DFT results

compound  space group  case  theory  remark  result
S3Se3TiZr2  Cm, monoclinic  two-dimensional crystal, 2L  LDA  doubtful: the gap is so narrow that the bands may be crossed or inverted  calculated direct gap Eg,dir 0.195 eV
CdMg2Te3(010) slab  Cc, monoclinic  20.5 Å thick  HSE06  -  calculated direct gap Eg,dir 2.781 eV
MoReS4  Pm, monoclinic  -  HSE06+D3(BJ)  -  calculated direct gap Eg,dir 1.202 eV; hole effective mass (harmonic mean over directions) 0.909 m_e
Ba2Se8Ti3(110) slab  C2/m, monoclinic  19.8 Å thick  LDA  -  calculated direct gap Eg,dir 0.617 eV
BRbS2  -  slab cut parallel to the (11-20) plane, about 8 Å thick, with potassium in place of the outermost rubidium  PBEsol  -  calculated direct gap Eg,dir 2.750 eV
MgCd4S2Te3  R3m  (11-20) surface, 8.8 Å film  r²SCAN  -  calculated direct gap Eg,dir 1.931 eV
Al2InP2Sb(100) slab  I-4m2, tetragonal  4.1 Å thick  LDA  -  calculated direct gap Eg,dir 1.439 eV
AcKSeTe(11-20) slab  R3m, rhombohedral  9.3 Å thick  HSE12  -  calculated direct gap Eg,dir 3.055 eV